Simulation summary

Na$_{\mathrm{Ca}}$ in trigonal CaYNi$_2$As$_2$ (P$\bar{3}$m1) (on 1 of 4 sublattice sites) was studied in r2SCAN meta-GGA, where its lattice constant a equals 3.993 Å, its lattice constant c equals 8.141 Å, its mean distance from the doped site to its 12 nearest neighbours equals 3.131 Å and its change in volume per atom equals 0.225 %. Within SG4, NbRh (Pmma) (remark: doubtful: it includes the strain energy of another functional's geometry) is found to have an energy of formation of -0.42 eV/atom. Within HSE06 hybrid DFT, the (101) surface plane of tetragonal Ba$_2$Sr$_4$Bi$_3$O$_2$ (I4/mmm) (9.9 Å thick) is found to have a work function of 2.94 eV. Within r2SCAN meta-GGA, the (100) surface plane of orthorhombic MgZn$_2$S$_2$Te (Imm2) (10.0 Å thick) is found to have an ionization energy of 5.42 eV. Within r2SCAN meta-GGA, Pd$_{\mathrm{Ni}}$ (next to 4 Co and 8 Ni) in tetragonal CoNi$_6$Cu (P4/mmm) (on 1 of 24 sublattice sites) is found to have a lattice constant a of 3.512 Å, a lattice constant c of 7.006 Å, a mean distance from the doped site to its 12 nearest neighbours of 2.519 Å and a change in volume per atom of 1.528 %. The (110) surface plane of tetragonal La$_3$Cu$_2$Zn (P4/mmm) (10.3 Å thick) was studied in DFT (PBEsol), where its density of states within about 0.2 eV of the Fermi level equals 1.050 states/eV per atom. Cu$_{\mathrm{In}}$ in epsilon-In$_2$S$_3$ (on 1 of 12 sublattice sites) was studied in r²SCAN+rVV10, where its net spin moment of the cell equals 2 μB and its largest spin moment on one atom equals 0.578 μB. The (010) surface plane of orthorhombic TaCo$_2$B$_4$ (Immm) (7.8 Å thick) was studied in DFT (PBEsol), where its calculated band gap equals 0.00 eV. Within r2SCAN meta-GGA, neutral V$_{\mathrm{Au}}$ (12-fold site) in tetragonal Au$_4$Ag$_3$Al (P4/mmm) (32-site supercell) is found to have a mean outward shift of the defect site's first shell of neighbours of -0.038 Å and a largest shift of a host atom of 0.061 Å. Within HSE06+D3, B$_{\mathrm{C}}$ (site 1 of 4) in orthorhombic AgC$_6$F$_5$ (Cmcm) (B doping level: 8.33%) is found to have a calculated widest gap near the Fermi level of 2.068 eV, a calculated gap between filled and empty levels of 1.144 eV and a largest spin moment on one atom of 0.196 μB. The (100) surface of Ti8Si (I4/mmm) (8.6 Å film) was studied in r2SCAN meta-GGA, where its work function equals 3.62 eV. triclinic In$_2$Ga$_3$Al$_3$Sb$_8$ (P1) was studied in r²SCAN0, where its calculated widest gap near the Fermi level equals 1.574 eV and its calculated gap between filled and empty levels equals 1.574 eV. Within HSE06 hybrid DFT, the (100) surface plane of tetragonal CaPtZnAl$_2$ (I4mm) (10.3 Å thick) is found to have a work function of 3.98 eV. Within r2SCAN meta-GGA, orthorhombic SrAuGa$_2$Sn (Imm2) is found to have a density of states within about 0.2 eV of the Fermi level of 0.300 states/eV per atom. Within SOGGA, monoclinic IrCo$_5$Ni (Cm) is found to have a net moment of 1.29 μB/atom. Within HSE06 hybrid DFT, cubic NaSr$_4$B$_3$N$_6$ (Im$\bar{3}$m) is found to have an energy of formation of -1.09 eV/atom.